First-principles data

## Tl2Co3O8 [C2/m, No. 12]
DFT-r2SCAN results
average distance between Tl and its 6 nearest neighbours: 2.284 Å